DFT results

crystal	space group	system	method	remark	result
cleavage of free Ir(OAc)₃⁺ into Ir(OAc)₂ and OAc with the charge remaining on Ir(OAc)₂	-	-	ωB97M-V//ωB97X-D3(BJ)	not checked against measurements	ΔE of dissociation at 0 K 3.42 eV
monoclinic HfO2	P21/c	interstitial Ru, charge 0, atom: O with 1 Ru at 2.08 Å and 3 Hf at 2.08 to 2.21 Å, 2.1 Å from the defect	r²SCAN	-	ground-state Bader charge of O -1.26 e; O Bader charge variation ΔQ with respect to the perfect lattice 0.03 e
Si(100)-(2×1), with one OH and one H on each dimer, and every OH on the same side of the row	-	Cl atom (bonded to Si of the surface; one of 2 alike) of reacted Cl2 (split into 2 × Cl (on Si)), coverage 0.85 per nm²	HSE06 ΔSCF on r2SCAN+rVV10 geometries	other products may be lower	EB(Cl 2p3/2) (adsorbate-free surface E_vac = 0, calibrated to one experimental line) 203.79 eV
the gas-phase dissociative ionization e⁻ + AlH2Et → AlHEt⁺ + H + 2 e⁻	-	-	ωB97M-V//ωB97X-D3(BJ)	not checked against measurements	thermochemical onset at 0 K 10.03 eV
gaseous FeH⁻	-	anion of: iron monohydride	ωB97M-V//ωB97X-D3(BJ)	-	ground state multiplicity M 5
amorphous In-Ga-Zn-O (In:Ga:Zn = 2:1:2)	-	In atom (bonded to 5 O; 3.36 Å from the defect) at interstitial H (charge -1; as a hydroxyl; nearest metals Zn at 2.6 Å, In at 2.7 Å, In at 2.7 Å, Zn at 2.9 Å and In at 2.9 Å)	HSE06 on r2SCAN geometries	such values missed their lab check, which had only other elements; a learned potential made the glass; it may ionize in a larger cell; metals trap two of the electrons, and in HSE06 such forms are almost never as stable as charge +1	nuclear quadrupole interaction constant C_Q(¹¹⁵In) 344 MHz
4-layer stack of InSe in AbbA BaaB AccA CaaC stacking	-	registry given bottom first, anions in caps	HSE06 on r2SCAN+rVV10 geometries	not checked against measurements	contribution of layer 1 from the bottom to the conduction band minimum 18 %; contribution of layer 2 from the bottom to the conduction band minimum 30 %; contribution of layer 3 from the bottom to the conduction band minimum 32 %; contribution of layer 4 from the bottom to the conduction band minimum 20 %
wurtzite AlN with Gd on 16.7% of the cation sites	-	(0001) film at 0% biaxial strain, one quasi-random Al40Gd8N48 cell, uniform polarization reversal through the layered hexagonal structure	r2SCAN+rVV10	-	spontaneous polarisation along c, taken as half the switched charge 121.3 μC/cm²; average displacement of the anions with respect to the cations 1.172 angstrom; Z* of an anion averaged over its travel -2.98 e